Simulation summary

GGA-PBEsol run on Bi2MgO6 (P4_2/mnm), W substituting for Bi (W_{Bi}), substituted fraction x = 1/8 finished: substitution energy E_sub = -5.4 eV
LDA run on AgNCO (P21/m), S substituting for O, 1 in 8 (remark: doubtful: it includes the strain energy of another functional's geometry) finished: substitution energy E_sub = 1.0 eV
r²SCAN run on AgIn5S4Se4 (P-42m), Zn substituting for In (Zn_{In}) (next to 2 S and 2 Se), substituted fraction x = 1/10 finished: substitution energy E_sub = 0.5 eV
r²SCAN+D3(BJ) run on S4Se4TaW3 (Pmm2), As substituting for Se (As_{Se}) (next to 3 W), substituted fraction x = 1/8 finished: substitution energy E_sub = 1.6 eV
LDA run on stannite Ag2CdSe4Sn, P substituting for Se (P_{Se}), substituted fraction x = 1/20 (remark: doubtful: it includes the strain energy of another functional's geometry) finished: substitution energy E_sub = 1.0 eV
HSE run on As3Ca2MgRh4 (P-4m2), P substituting for As (P_{As}) (4-fold site), substituted fraction x = 1/12 finished: substitution energy E_sub = -0.8 eV
r²SCAN run on Mo2GaC MAX phase (P63/mmc), Co substituting for Mo, 1 in 16 finished: substitution energy E_sub = 0.7 eV
BEEF-vdW run on Ca2NiRh3 (R-3m), Mn substituting for Ni (Mn_{Ni}), substituted fraction x = 1/4 (remark: doubtful: it includes the strain energy of another functional's geometry) finished: substitution energy E_sub = 0.0 eV
r²SCAN+D3(BJ) run on PdSbSr (I4_1md), La substituting for Sr (La_{Sr}), substituted fraction x = 1/10 finished: substitution energy E_sub = -0.7 eV
r²SCAN+rVV10 run on Ga2In3P2Sb3 (C2), Zn substituting for Ga (Zn_{Ga}), substituted fraction x = 1/6 finished: substitution energy E_sub = 0.7 eV
MS-B86bl run on In4Al2P3As3 (Pmm2), S substituting for P (site 2 of 3), 1 in 6 (remark: doubtful: it includes the strain energy of another functional's geometry) finished: substitution energy E_sub = 0.6 eV
GGA-PBEsol run on Cu4MgTi (F-43m), Hf substituting for Ti (Hf_{Ti}), substituted fraction x = 1/4 finished: substitution energy E_sub = -0.5 eV
HSE run on Ac2FeN3 (Immm), O substituting for N (O_{N}) (next to 2 Fe), substituted fraction x = 1/18 (remark: doubtful: it includes the strain energy of another functional's geometry) finished: substitution energy E_sub = -3.1 eV
OFR2 run on Mg4SrZn (Pmma), Cd substituting for Mg (Cd_{Mg}) (next to 6 Mg, 4 Sr and 2 Zn), substituted fraction x = 1/16 (remark: doubtful: it includes the strain energy of another functional's geometry) finished: substitution energy E_sub = -0.3 eV
r²SCAN run on SeTa2 (P4/nmm), Fe substituting for Ta (Fe_{Ta}) (14-fold site), substituted fraction x = 1/16 (remark: doubtful: it includes the strain energy of another functional's geometry) finished: substitution energy E_sub = 1.1 eV
SevenNet-0 (machine-learned potential) run on CaZnO2 (Pnma), Bi substituting for Ca, 1 in 8 finished: substitution energy E_sub = 5.2 eV
r²SCAN-L run on PSc3 (Pnma), Hf substituting for Sc (Hf_{Sc}) (3-fold site), substituted fraction x = 1/24 (remark: doubtful: it includes the strain energy of another functional's geometry) finished: substitution energy E_sub = 0.3 eV
r²SCAN run on V7Cr (I4/mmm), Nb substituting for Cr, 1 in 4 finished: substitution energy E_sub = 0.2 eV
optB86b-vdW run on MgRh3B (C2), Cu substituting for Mg, 1 in 6 (remark: doubtful: it includes the strain energy of another functional's geometry) finished: substitution energy E_sub = 1.3 eV
GGA-PBEsol run on yttrium aluminum garnet (Al5O12Y3), Hf substituting for Y (Hf_{Y}), substituted fraction x = 1/12 (remark: doubtful: two programs disagree under PBEsol) finished: substitution energy E_sub = 2.5 eV
AM05 run on Ag4Rb2S3 (C2/m), Sb substituting for S (Sb_{S}) (site 3 of 3), substituted fraction x = 1/12 (remark: doubtful: it includes the strain energy of another functional's geometry) finished: substitution energy E_sub = 1.9 eV
HSE run on BiCs4Cu2Sb (Amm2), Hg substituting for Cu (Hg_{Cu}), substituted fraction x = 1/8 (remark: doubtful: it includes the strain energy of another functional's geometry) finished: substitution energy E_sub = 0.4 eV
MS1 run on Al5GaN4P2 (P3m1), As substituting for P (As_{P}) (next to 4 Al), substituted fraction x = 1/8 (remark: doubtful: it includes the strain energy of another functional's geometry) finished: substitution energy E_sub = 1.0 eV
SOGGA run on BaCoGa6 (P4/mmm), Ru substituting for Co (Ru_{Co}), substituted fraction x = 1/4 (remark: doubtful: it includes the strain energy of another functional's geometry) finished: substitution energy E_sub = 0.2 eV